Computed values

crystal	space group	theory	remark	excess enthalpy over a mechanical mixture of Cm WMo<sub>2</sub>VS<sub>8</sub> and Cm WMo<sub>2</sub>VO<sub>8</sub> [meV atom⁻¹]
VMo<sub>2</sub>WS<sub>3</sub>O<sub>5</sub>	Cm	r2SCAN	doubtful: it includes the strain energy of another functional's geometry	47.51